Calculated properties

compound & symmetry & theory & energy of mixing from CsScS2 and CsLaS2 in the R3m structure [meV/atom] \\
\hline
Cs3LaSc2S6 & Cm & r2SCAN+rVV10 & 20.60 \\